DFT results

1. O-site Cl in amorphous In-Zn mixed oxide ([In]:[Zn] = 2:1), mean over sites, EF = E_CBM, vs. ½Cl2 and ½O2: DD-PBE0 (remark: a learned potential made the glass; not checked against measurements; the sites that gave a value needn't be typical; some sites trap no further electrons; some of its traps are shallow in r2SCAN, and may ionise in a larger cell) formation energy of the defect in the -1 charge state 2.73 eV